PET-MAD-S 1.6 (machine-learned potential) run on HfTaV in Imma (remark: without LO-TO splitting) finished: maximum zone-center phonon frequency (no LO-TO splitting) = 243 cm-1
MACE-MPA-0 (machine-learned potential) run on La-Ni-Ru-Sn compound LaNiRuSn2 in I-4m2 (remark: without LO-TO splitting) finished: maximum zone-center phonon frequency (no LO-TO splitting) = 226 cm-1